First-principles data

amorphous HfO2 with 6.7 OH per nm², surface Hf atom (bonded to 6 O, and to Br of the adsorbate; 3.1 Å below the adsorbate-free surface's top heavy atom) beside intact adsorbed HfBr4, coverage 0.84 per nm² / HSE06 ΔSCF on r²SCAN+rVV10 geometries (remark: its lab check passed, but had no case like this; one small patch, and a learned potential made the glass; less sure for a transition metal in a compound) / Hf 4f7/2 CLS relative to the substrate component: 0.52 eV